Computed values

We ran r2SCAN+rVV10 on neutral phosphorus on the selenium site (site 3 of 3) in La8P3Se5 (R-3m) (32-atom cell) and found that its D(E) averaged from about 0.4 eV below to about 0.4 eV above E_F is 0.405 states/eV per atom.
When ZnTi3N (P6_3/mmc) is calculated with AM05, the D(E) averaged from about 0.4 eV below to about 0.4 eV above E_F is 0.519 states/eV per atom.
When GaPd3Ca2Ge4 (P-4m2) is calculated with BEEF-vdW, the D(E) averaged from about 0.4 eV below to about 0.4 eV above E_F is 0.390 states/eV per atom.
When ordered Ag3In0.5Al0.5 (R-3) is calculated with HISS, the D(E) averaged from about 0.4 eV below to about 0.4 eV above E_F is 0.225 states/eV per atom.
When Co6HfAs4 (P-6m2) is calculated with SG4, the D(E) averaged from about 0.4 eV below to about 0.4 eV above E_F is 0.744 states/eV per atom.
When Ca2Cu4ZnGa3 (P-4m2) is calculated with DFT (PBEsol), the D(E) averaged from about 0.4 eV below to about 0.4 eV above E_F is 0.461 states/eV per atom.
We ran SOGGA on MoNb4Ta2C7 (R-3m) and found that its D(E) averaged from about 0.4 eV below to about 0.4 eV above E_F is 0.392 states/eV per atom.
When a hafnium atom occupying a vanadium lattice site in Co3V (Pm-3m) (12.5% Hf) is calculated with r2SCAN+SOC, the D(E) averaged from about 0.4 eV below to about 0.4 eV above E_F is 0.842 states/eV per atom.
When Ag substituting for Cu (site 2 of 4) in Y3Cu8Ga (Cm) (1 in 24) is calculated with BEEF-vdW, the D(E) averaged from about 0.4 eV below to about 0.4 eV above E_F is 0.556 states/eV per atom.
When a vanadium atom occupying an iridium lattice site in IrNb3 (Pm-3n) (1 in 8) is calculated with r2SCAN+SOC, the D(E) averaged from about 0.4 eV below to about 0.4 eV above E_F is 0.691 states/eV per atom.
We ran MS-PBEl on a bromine atom occupying a selenium lattice site (site 1 of 3) in Cr7Se8 (C2/m) (1 in 16) and found that its D(E) averaged from about 0.4 eV below to about 0.4 eV above E_F is 0.481 states/eV per atom, its electron spin polarization in an energy window around E_F is 4.31 %, its M_tot per cell is 7.583 μB and its maximum spin magnetic moment on a single atom is 3.515 μB.
When neutral hafnium on the titanium site in InTiHfN (P-3m1) (32-atom cell) is calculated with r2SCAN meta-GGA, the D(E) averaged from about 0.4 eV below to about 0.4 eV above E_F is 0.417 states/eV per atom.